First-principles data

Compound; System; Method; Remark; Distance from the impinging particle to its closest neighbor after 0.6 fs of simulation time [angstrom]; Distance from the impinging particle to its closest neighbor after 4.5 fs of simulation time [angstrom]; Distance from the impinging particle to its closest neighbor after 8.4 fs of simulation time [angstrom]; Distance from the impinging particle to its closest neighbor after 12.4 fs of simulation time [angstrom]; Distance from the impinging particle to its closest neighbor after 16.3 fs of simulation time [angstrom]; Distance from the impinging particle to its closest neighbor after 17.1 fs of simulation time [angstrom]
Si(100)-(2×1) surface with all dimers doubly occupied by Cl (one per dimer atom); one impact of a neutral 25 eV F atom, θ = 0°, impact point 0.1 Å from the uppermost Si atom, impact parameter 0.75 Å to an Cl at +1.9 Å and 0.10 Å to an Si at 0 Å relative to the top, T_s = 0 K, depth positive below the highest host atom, negative above; r2SCAN molecular dynamics; one trajectory, not a mean; 3.21; 2.60; 2.00; 1.45; 1.18; 1.20